{"formula": "CaZrNi6B", "sg": "P4mm", "xc": "PET-OMat-S (machine-learned potential)", "enthalpy of formation [eV per atom]": -0.3}
{"formula": "NbMoS2Se2", "case": "freestanding sheet", "xc": "MS2", "remark": "doubtful: it includes the strain energy of another functional's geometry", "enthalpy of formation [eV per atom]": -0.9}